Calculated properties

With DFT-r2SCAN, we obtain for hexagonal La₂Pd₇In₁₂ (P6̄) a V/N of 21.3 Å³/atom. Calculations on CuNpO2(TeO3)2 (P-1) with r²SCAN+U+rVV10 yield a V/N of 14.8 Å³/atom. Calculations on rhombohedral HfHSeBr (R3m) with r²SCAN+rVV10 yield a V/N of 18.7 Å³/atom. With r²SCAN+rVV10, we obtain for triclinic C₂₄H₂₄Cl₂N₈O₄Pt (P1̄) a V/N of 10.2 Å³/atom. Calculations on cubic ScTiFe₄ (F4̄3m) with DFT-r2SCAN yield a V/N of 14.0 Å³/atom. Calculations on monoclinic V₂Cr₄C₃P₃ (C2/c) with DFT-r2SCAN yield a V/N of 10.9 Å³/atom. With DFT-r2SCAN, we obtain for cubic Ba₄CeZr₃O₁₂ (Im3̄m) a V/N of 15.5 Å³/atom. With DFT-r2SCAN, we obtain for monoclinic Hf₃CSe₃ (P2₁/m) a V/N of 19.4 Å³/atom. Calculations on monoclinic C₁₄H₁₁O₄Rb (C2/c) with r²SCAN+rVV10 yield a V/N of 10.3 Å³/atom. Calculations on orthorhombic MgZr₅Ni₆ (Immm) with DFT-r2SCAN yield a V/N of 16.2 Å³/atom. With r²SCAN+rVV10, we obtain for orthorhombic Fr₂Cu₂Cl₅ (Imma) a V/N of 28.4 Å³/atom. With r²SCAN+rVV10, we obtain for triclinic C₁₅H₁₆BrNO₅ (P1̄) a V/N of 9.9 Å³/atom. With DFT-r2SCAN, we obtain for Sc6NbAl5 (Immm) a V/N of 19.6 Å³/atom. Calculations on tetragonal La₂Ag₄Zn₃Ga (P4̄m2) with DFT-r2SCAN yield a V/N of 21.1 Å³/atom. With DFT-r2SCAN, we obtain for orthorhombic Ba₂Zn₃Si (Fmmm) a V/N of 27.7 Å³/atom. With DFT-r2SCAN, we obtain for monoclinic Y₆Cu₂S (P2₁/c) a V/N of 26.1 Å³/atom.